Calculated properties

Ru2HfSi2 in I4/mmm, Ga substituting for Si (Ga_Si), 1 in 10 / r²SCAN / substitution energy 1.3 eV
InAlSe2 in Cc, neutral Ar interstitial, 32-atom cell, from the pure elements / PBEsol / formation energy 1.4 eV
HfSr2Te4 in Pbam, (010) slab, 13.1 Å film / LDA / electron affinity 3.9 eV
NbGeTe4, neutral vacant Ge site (Va_Ge) in a sheet, 36-atom cell / PBEsol (remark: doubtful) / work function 4.6 eV
RhZrAs in P-62m, (10-10) slab, 17.2 Å film / HSE06 (remark: doubtful: it includes the strain energy of another functional's geometry) / surface energy 2.1 J/m²
Ta2Ca2O7 in Fd-3m, Zn substituting for Ca (Zn_Ca), 1 in 8 / GW (G0W0 from HSE06) / calculated widest gap near the Fermi level 4.870 eV / calculated gap between filled and empty levels 4.870 eV
Cd3Zn5Se4Te4 in R3m, Br substituting for Se (site 2 of 4), 25% Br / r²SCAN (remark: doubtful) / net spin moment of the cell 0.371 μB / largest spin moment on one atom 0.128 μB
Sc5As4Se in Immm, neutral O interstitial (O_i), 30-atom cell / r²SCAN / density of states within about 0.4 eV of the Fermi level 0.141 states/eV per atom
NaYTl2Cl6 in R-3, (11-20) surface, 15.0 Å film / PBEsol / surface energy 0.3 J/m²
Ga4Al2BP7 in R3m / r2SCAN+rVV10 / calculated widest gap near the Fermi level 0.956 eV / calculated gap between filled and empty levels 0.956 eV
AlZn2Au2 in Cmc2_1 / PET-OMat-S (machine-learned potential) / volume 17 Å³ per atom
Mn5VNb4 in P4/mmm / vdW-DF2 / calculated band gap 0.0 eV
PdGeBi in C2/m, (100) slab, 8.8 Å film / PBEsol / density of states within about 0.2 eV of the Fermi level 0.408 states/eV per atom
ordered Hf0.5Zr0.5Zn2 in Immm, (100) slab, 6.4 Å film / r2SCAN+SOC / work function 4.5 eV
YZr5Ti6Ir6 in Cm, middle pair / PBEsol / density of states within about 0.4 eV of the Fermi level 0.810 states/eV per atom
Pb3Ca2As3O12Br in P6_3/m / HSE06 / calculated band gap 4.6 eV